Calculated properties

Calculations on BaNi<sub>2</sub>Zn<sub>3</sub> (space group Cmcm, #63) (sheared by +2.25% between the [001] and [010] axes) with r2SCAN yield a mean distance to the nearest neighbour of 2.578 Å, a shortest distance from Zn to its first shell of neighbours of 2.438 Å and a longest distance from Zn to its first shell of neighbours of 2.826 Å. Calculations on Nb9AsO25 (space group P4/n) (+3% uniaxial strain along [110], other dimensions held) with HSE06 yield a mean distance to the nearest neighbour of 1.823 Å, a shortest distance from Nb to its first shell of neighbours of 1.759 Å and a longest distance from Nb to its first shell of neighbours of 2.453 Å. With r²SCAN+D3(BJ), we obtain for ordered Hf<sub>0.5</sub>Ti<sub>0.5</sub>Br<sub>3</sub> (space group P-31m, #162) (+4.5% (11-20) biaxial strain, out-of-plane dimension fixed) a mean distance to the nearest neighbour of 2.632 Å. With r2SCAN, we obtain for Ga<sub>2</sub>Al<sub>2</sub>PSb<sub>3</sub> (space group C2, #5) (at the lattice parameters of Ga<sub>2</sub>Al<sub>2</sub>AsSb<sub>3</sub>) a mean distance to the nearest neighbour of 2.520 Å and a mean distance from the P site to its 4 nearest neighbours of 2.429 Å. With r2SCAN, we obtain for ZrTi3Si3Ge (space group Pm) (+5.4% shear strain between [100] and [010]) a mean distance to the nearest neighbour of 2.499 Å, a shortest distance from Si to its first shell of neighbours of 2.364 Å and a longest distance from Si to its first shell of neighbours of 2.918 Å. Calculations on Ga4BN2As3 (space group R3m) (on the lattice of Ga4BN2P3) with r2SCAN yield a mean distance to the nearest neighbour of 2.046 Å and a mean distance from the As site to its first shell of neighbours of 2.262 Å. With r2SCAN, we obtain for In<sub>2</sub>Al<sub>2</sub>NAs<sub>3</sub> (space group Amm2, #38) (sheared by +6.75% between the [100] and [001] axes) a mean distance to the nearest neighbour of 2.247 Å, a shortest distance from As to its first shell of neighbours of 2.427 Å and a longest distance from As to its first shell of neighbours of 2.665 Å. With PBEsol, we obtain for RbCrSe2O8 (space group P-3) (spins 120° spiral) a mean distance to the nearest neighbour of 1.803 Å. With PBEsol, we obtain for PrSeCl (space group P4/nmm, #129) (at the lattice parameters of PrTeCl) a mean distance to the nearest neighbour of 3.051 Å and a mean distance from the Se site to its 13 nearest neighbours of 3.541 Å. With r2SCAN, we obtain for BaGe<sub>3</sub>Te<sub>4</sub> (space group Pm, #6) (+1.5% (100) biaxial strain, out-of-plane dimension fixed) a mean distance to the nearest neighbour of 2.835 Å, a shortest distance from Ba to its first shell of neighbours of 3.430 Å and a longest distance from Ba to its first shell of neighbours of 3.747 Å. Calculations on Be<sub>2</sub>Sn<sub>2</sub>P<sub>3</sub>Sb (space group C2, #5) (at the lattice parameters of Be<sub>2</sub>Sn<sub>2</sub>P<sub>3</sub>As) with r2SCAN yield a mean distance to the nearest neighbour of 2.262 Å and a mean distance from the Sb site to its 2 nearest neighbours of 2.382 Å. With PBEsol, we obtain for Y<sub>5</sub>NiTe<sub>4</sub> (space group I4/m, #87) (at the lattice parameters of Y<sub>5</sub>NiSe<sub>4</sub>) a mean distance to the nearest neighbour of 2.710 Å and a mean distance from the Te site to its 6 nearest neighbours of 2.905 Å. With rev-vdW-DF2, we obtain for NiRe2O8 (space group P-3) (spins 120° spiral) a mean distance to the nearest neighbour of 1.772 Å. With r2SCAN, we obtain for Ta<sub>2</sub>IrNi<sub>8</sub> (space group C2/m, #12) (+1.5% (001) biaxial strain, out-of-plane dimension fixed) a mean distance to the nearest neighbour of 2.511 Å, a shortest distance from Ni to its first shell of neighbours of 2.473 Å and a longest distance from Ni to its first shell of neighbours of 2.697 Å. With HSE06, we obtain for Cs3VO4 (space group Imm2) (on the lattice of Cs3TaO4) a mean distance to the nearest neighbour of 2.165 Å and a mean distance from the V site to its 4 nearest neighbours of 1.717 Å. With r2SCAN, we obtain for MoMn<sub>2</sub>Al<sub>5</sub> (space group I4/mmm, #139) (uniaxial [100] strain of -4.5%, laterally clamped) a mean distance to the nearest neighbour of 2.577 Å, a shortest distance from Al to its first shell of neighbours of 2.552 Å and a longest distance from Al to its first shell of neighbours of 2.830 Å. With PBEsol, we obtain for TlVF<sub>6</sub> (space group R-3, #148) (at the lattice parameters of TlCrF<sub>6</sub>) a mean distance to the nearest neighbour of 1.902 Å and a mean distance from the V site to its 6 nearest neighbours of 1.777 Å. Calculations on Ga<sub>3</sub>Ge<sub>2</sub> (space group R-3m, #166) (at the lattice parameters of Ga<sub>3</sub>Sn<sub>2</sub>) with PBEsol yield a mean distance to the nearest neighbour of 2.778 Å and a mean distance from the Ge site to its 6 nearest neighbours of 2.762 Å. Calculations on HgZn<sub>4</sub>As<sub>3</sub> (space group R-3m, #166) (at the lattice parameters of NaZn<sub>4</sub>As<sub>3</sub>) with PBEsol yield a mean distance to the nearest neighbour of 2.561 Å and a mean distance from the Hg site to its 6 nearest neighbours of 3.025 Å. With HSE06, we obtain for YNi2TaO6 (space group R3) (on the lattice of ScNi2TaO6) a mean distance to the nearest neighbour of 1.976 Å and a mean distance from the Y site to its 6 nearest neighbours of 2.237 Å. Calculations on VAu7 (space group I4/mmm) (on the lattice of VPd7) with PBEsol yield a mean distance to the nearest neighbour of 2.691 Å and a mean distance from the Au site to its 12 nearest neighbours of 2.727 Å. Calculations on CdZn3O4 (space group Cm) (on the lattice of MgZn3O4) with r2SCAN yield a mean distance to the nearest neighbour of 1.945 Å and a mean distance from the Cd site to its 4 nearest neighbours of 2.112 Å. With r2SCAN, we obtain for orthorhombic barium disilicide (space group Pnma, #62) (+1.5% (010) biaxial strain, out-of-plane dimension fixed) a mean distance to the nearest neighbour of 2.744 Å, a shortest distance from Si to its first shell of neighbours of 2.392 Å and a longest distance from Si to its first shell of neighbours of 2.415 Å. Calculations on Na<sub>2</sub>BeSnP<sub>2</sub> (space group P3m1, #156) (at the lattice parameters of Na<sub>2</sub>BeGeP<sub>2</sub>) with PBEsol yield a mean distance to the nearest neighbour of 2.510 Å and a mean distance from the Sn site to its 3 nearest neighbours of 2.515 Å.